formula; symmetry; functional; first-shell ⟨d⟩ at the Sb site [Å]
Na₂H₂SbCl; Pm; DFT-PBE; 1.757